one Re atom on free-standing monolayer 1H-MoS2 with Re in place of one Mo was studied in r2SCAN+rVV10 (remark: this method missed its lab check), where its energy relative to the free atom (at the transition state for passing through) equals -1.05 eV, its energy relative to bulk Re (at the transition state for passing through) equals 6.91 eV and its energy relative to an adatom on the pristine sheet (at the transition state for passing through) equals 0.64 eV.